At the PBEsol ΔSCF on r2SCAN+rVV10 geometries level, a surface Ru atom (bonded to 6 Al and 4 Ru, and to C and O of the adsorbate; 0.1 Å above the adsorbate-free surface's top heavy atom) beside intact adsorbed HCOOH on clean (110)-oriented RuAl surface (adsorbed at a surface density of 1.00 × 10¹⁴ per cm²) (remark: its lab check passed, but had no case like this; at best metastable, as a reacted form is lower) shows a Ru 3d5/2 relative binding energy (substrate line set to zero) of 0.47 eV.